{"compound": "Na2PdO2", "space_group": "Cmc21", "method": "PET-MAD, harmonic (on a structure that the potential relaxed and DFT didn't)", "wavenumber of the lowest-lying q = 0 optical phonon computed with an ML potential (negative for an unstable mode) [cm⁻¹]": -23, "highest Γ-point phonon frequency without LO-TO splitting (machine-learning potential) [cm⁻¹]": 555, "lowest phonon frequency at cell-doubling wavevectors from a machine-learning potential (negative if imaginary) [cm⁻¹]": -17, "most negative phonon frequency (MLIP, 0 if no imaginary modes) [cm⁻¹]": -23, "highest phonon frequency from a machine-learned interatomic potential [cm⁻¹]": 599}
{"compound": "Ag2SrC4N4", "space_group": "P4/mmm", "method": "a learned potential, harmonic, on a structure that the potential relaxed and DFT didn't", "wavenumber of the lowest-lying q = 0 optical phonon computed with an ML potential (negative for an unstable mode) [cm⁻¹]": 46, "highest Γ-point phonon frequency without LO-TO splitting (machine-learning potential) [cm⁻¹]": 2209, "lowest phonon frequency at cell-doubling wavevectors from a machine-learning potential (negative if imaginary) [cm⁻¹]": -57, "most negative phonon frequency (MLIP, 0 if no imaginary modes) [cm⁻¹]": -57, "highest phonon frequency from a machine-learned interatomic potential [cm⁻¹]": 2209}
{"compound": "Li3Cr2O5", "space_group": "P1", "method": "a learned potential, harmonic, on a structure that the potential relaxed and DFT didn't", "wavenumber of the lowest-lying q = 0 optical phonon computed with an ML potential (negative for an unstable mode) [cm⁻¹]": 188, "highest Γ-point phonon frequency without LO-TO splitting (machine-learning potential) [cm⁻¹]": 697, "lowest phonon frequency at cell-doubling wavevectors from a machine-learning potential (negative if imaginary) [cm⁻¹]": 110, "most negative phonon frequency (MLIP, 0 if no imaginary modes) [cm⁻¹]": 0, "highest phonon frequency from a machine-learned interatomic potential [cm⁻¹]": 729, "average vibrational frequency calculated with a machine-learned force field [cm⁻¹]": 409}
{"compound": "ZrSe2S", "space_group": "Pnma", "method": "a learned potential, harmonic, on a structure that the potential relaxed and DFT didn't", "wavenumber of the lowest-lying q = 0 optical phonon computed with an ML potential (negative for an unstable mode) [cm⁻¹]": 18, "highest Γ-point phonon frequency without LO-TO splitting (machine-learning potential) [cm⁻¹]": 367, "lowest phonon frequency at cell-doubling wavevectors from a machine-learning potential (negative if imaginary) [cm⁻¹]": 12, "most negative phonon frequency (MLIP, 0 if no imaginary modes) [cm⁻¹]": 0, "highest phonon frequency from a machine-learned interatomic potential [cm⁻¹]": 367, "average vibrational frequency calculated with a machine-learned force field [cm⁻¹]": 187}
{"compound": "Ba2MgCl6", "space_group": "P21/c", "method": "PET-MAD, harmonic, on a structure that the potential relaxed and DFT didn't", "wavenumber of the lowest-lying q = 0 optical phonon computed with an ML potential (negative for an unstable mode) [cm⁻¹]": 55, "highest Γ-point phonon frequency without LO-TO splitting (machine-learning potential) [cm⁻¹]": 325, "lowest phonon frequency at cell-doubling wavevectors from a machine-learning potential (negative if imaginary) [cm⁻¹]": 28, "most negative phonon frequency (MLIP, 0 if no imaginary modes) [cm⁻¹]": 0, "highest phonon frequency from a machine-learned interatomic potential [cm⁻¹]": 339, "average vibrational frequency calculated with a machine-learned force field [cm⁻¹]": 145}
{"compound": "Te2Cl (ditellurium chloride)", "space_group": "C2/m", "method": "a learned potential, harmonic, on a structure that the potential relaxed and DFT didn't", "wavenumber of the lowest-lying q = 0 optical phonon computed with an ML potential (negative for an unstable mode) [cm⁻¹]": 37, "highest Γ-point phonon frequency without LO-TO splitting (machine-learning potential) [cm⁻¹]": 197, "lowest phonon frequency at cell-doubling wavevectors from a machine-learning potential (negative if imaginary) [cm⁻¹]": 9, "most negative phonon frequency (MLIP, 0 if no imaginary modes) [cm⁻¹]": 0, "highest phonon frequency from a machine-learned interatomic potential [cm⁻¹]": 213, "average vibrational frequency calculated with a machine-learned force field [cm⁻¹]": 106}
{"compound": "KMnGeF7", "space_group": "Imma", "method": "a learned potential, harmonic, on a structure that the potential relaxed and DFT didn't", "wavenumber of the lowest-lying q = 0 optical phonon computed with an ML potential (negative for an unstable mode) [cm⁻¹]": 34, "highest Γ-point phonon frequency without LO-TO splitting (machine-learning potential) [cm⁻¹]": 658, "lowest phonon frequency at cell-doubling wavevectors from a machine-learning potential (negative if imaginary) [cm⁻¹]": -37, "most negative phonon frequency (MLIP, 0 if no imaginary modes) [cm⁻¹]": -37, "highest phonon frequency from a machine-learned interatomic potential [cm⁻¹]": 680}
{"compound": "Li2FeSiO4 (lithium iron silicate)", "space_group": "P21", "method": "a learned potential, harmonic, on a structure that the potential relaxed and DFT didn't", "wavenumber of the lowest-lying q = 0 optical phonon computed with an ML potential (negative for an unstable mode) [cm⁻¹]": 106, "highest Γ-point phonon frequency without LO-TO splitting (machine-learning potential) [cm⁻¹]": 995, "lowest phonon frequency at cell-doubling wavevectors from a machine-learning potential (negative if imaginary) [cm⁻¹]": 74, "most negative phonon frequency (MLIP, 0 if no imaginary modes) [cm⁻¹]": 0, "highest phonon frequency from a machine-learned interatomic potential [cm⁻¹]": 1044, "average vibrational frequency calculated with a machine-learned force field [cm⁻¹]": 446}
{"compound": "OH2SeCl2", "space_group": "P1", "method": "PET-MAD, harmonic (on a structure that the potential relaxed and DFT didn't)", "wavenumber of the lowest-lying q = 0 optical phonon computed with an ML potential (negative for an unstable mode) [cm⁻¹]": 74, "highest Γ-point phonon frequency without LO-TO splitting (machine-learning potential) [cm⁻¹]": 3681, "lowest phonon frequency at cell-doubling wavevectors from a machine-learning potential (negative if imaginary) [cm⁻¹]": 10, "highest phonon frequency from a machine-learned interatomic potential [cm⁻¹]": 3699}
{"compound": "TlAuS2", "space_group": "Pnnm", "method": "a learned potential, harmonic, on a structure that the potential relaxed and DFT didn't", "wavenumber of the lowest-lying q = 0 optical phonon computed with an ML potential (negative for an unstable mode) [cm⁻¹]": -18, "highest Γ-point phonon frequency without LO-TO splitting (machine-learning potential) [cm⁻¹]": 337, "lowest phonon frequency at cell-doubling wavevectors from a machine-learning potential (negative if imaginary) [cm⁻¹]": -10, "most negative phonon frequency (MLIP, 0 if no imaginary modes) [cm⁻¹]": -18, "highest phonon frequency from a machine-learned interatomic potential [cm⁻¹]": 365}
{"compound": "NaLuMnSc2F12", "space_group": "P1", "method": "PET-OMat, harmonic (on a structure that the potential relaxed and DFT didn't)", "wavenumber of the lowest-lying q = 0 optical phonon computed with an ML potential (negative for an unstable mode) [cm⁻¹]": 73, "highest Γ-point phonon frequency without LO-TO splitting (machine-learning potential) [cm⁻¹]": 466, "lowest phonon frequency at cell-doubling wavevectors from a machine-learning potential (negative if imaginary) [cm⁻¹]": 28, "most negative phonon frequency (MLIP, 0 if no imaginary modes) [cm⁻¹]": 0, "highest phonon frequency from a machine-learned interatomic potential [cm⁻¹]": 531, "average vibrational frequency calculated with a machine-learned force field [cm⁻¹]": 264}
{"compound": "Mg2MnWO6", "space_group": "R3", "method": "PET-OMat, harmonic (on a structure that the potential relaxed and DFT didn't)", "wavenumber of the lowest-lying q = 0 optical phonon computed with an ML potential (negative for an unstable mode) [cm⁻¹]": 111, "highest Γ-point phonon frequency without LO-TO splitting (machine-learning potential) [cm⁻¹]": 774, "lowest phonon frequency at cell-doubling wavevectors from a machine-learning potential (negative if imaginary) [cm⁻¹]": 88, "most negative phonon frequency (MLIP, 0 if no imaginary modes) [cm⁻¹]": 0, "highest phonon frequency from a machine-learned interatomic potential [cm⁻¹]": 794, "average vibrational frequency calculated with a machine-learned force field [cm⁻¹]": 357}